First-principles data

Within r2SCAN+U, KCrO2 (space group P63/mmc) is found to have a bulk over shear modulus of 1.63, a longitudinal sound speed of 7.39 km/s, a transverse sound speed of 4.29 km/s, a mean sound speed of 4.76 km/s, a Debye temperature of 620 K and a minimum lattice thermal conductivity of 1.7 W/(m K).
GaRh$_5$Sc$_2$B$_2$ (space group P4/mbm) was studied in r2SCAN (remark: metallic, and in good metals electrons carry most of the heat), where its bulk over shear modulus equals 2.07, its longitudinal sound speed equals 6.29 km/s, its transverse sound speed equals 3.41 km/s, its mean sound speed equals 3.80 km/s, its Debye temperature equals 480 K and its minimum lattice thermal conductivity equals 1.3 W/(m K).
Within r2SCAN+rVV10, C$_4$H$_4$Br$_2$CuN$_8$O$_6$ (space group P2$_1$/c) is found to have a bulk over shear modulus of 1.80, a longitudinal sound speed of 4.46 km/s, a transverse sound speed of 2.52 km/s, a mean sound speed of 2.80 km/s, a Debye temperature of 370 K and a minimum lattice thermal conductivity of 1.0 W/(m K).
Pd$_2$HfY (space group P4/mmm) was studied in r2SCAN (remark: metallic, and in good metals electrons carry most of the heat), where its bulk over shear modulus equals 3.74, its longitudinal sound speed equals 4.00 km/s, its transverse sound speed equals 1.78 km/s, its mean sound speed equals 2.01 km/s, its Debye temperature equals 220 K and its minimum lattice thermal conductivity equals 0.57 W/(m K).
Within r2SCAN, GaRhCoHf (space group F$\bar{4}$3m) (remark: metallic, and in good metals electrons carry most of the heat) is found to have a bulk over shear modulus of 2.46, a longitudinal sound speed of 4.95 km/s, a transverse sound speed of 2.54 km/s, a mean sound speed of 2.84 km/s, a Debye temperature of 346 K and a minimum lattice thermal conductivity of 0.93 W/(m K).
Within r2SCAN, CuY$_2$Si (space group Amm2) (remark: metallic, and in good metals electrons carry most of the heat) is found to have a bulk over shear modulus of 1.58, a longitudinal sound speed of 5.32 km/s, a transverse sound speed of 3.12 km/s, a mean sound speed of 3.46 km/s, a Debye temperature of 366 K and a minimum lattice thermal conductivity of 0.81 W/(m K).
Within r2SCAN, Ru$_3$TiHf$_2$ (space group P4/mmm) (remark: metallic, and in good metals electrons carry most of the heat) is found to have a bulk over shear modulus of 1.98, a longitudinal sound speed of 5.42 km/s, a transverse sound speed of 2.98 km/s, a mean sound speed of 3.32 km/s, a Debye temperature of 391 K and a minimum lattice thermal conductivity of 0.99 W/(m K).
Zr$_8$C$_4$N$_3$ (space group C2/m) was studied in r2SCAN (remark: metallic, and in good metals electrons carry most of the heat), where its bulk over shear modulus equals 1.44, its longitudinal sound speed equals 7.95 km/s, its transverse sound speed equals 4.77 km/s, its mean sound speed equals 5.28 km/s, its Debye temperature equals 660 K and its minimum lattice thermal conductivity equals 1.7 W/(m K).